DFT results

Within r2SCAN+rVV10 with HSE06 band edges, Sn vacancy in Mg2SnSiAs4 in I-4 (remark: further charges may be stable) is found to have a zero-phonon line for electron capture in charge state +1 of 1.26 eV, a Franck-Condon shift dFC for capture of an electron by a center of charge +1 of 0.56 eV, an average vibrational quantum for electron capture by a centre of charge +1 of 22 meV, a lower limit of the Huang-Rhys parameter for electron capture at q = +1 of 25.4, a configuration-coordinate crossing-point barrier for electron capture by the +1 charge state of 0.22 eV and a luminescence peak if a centre of charge +1 captures an electron radiatively of 0.70 eV.
S on Zn's site in wurtzite ZnS in P63mc was studied in DD-RSH-CAM, where its (0/1-) charge transition level above the VBM equals 2.46 eV, its (0/1-) charge transition level below the CBM equals 1.70 eV, its (1-/2-) charge transition level above the VBM equals 2.92 eV and its (1-/2-) charge transition level below the CBM equals 1.23 eV.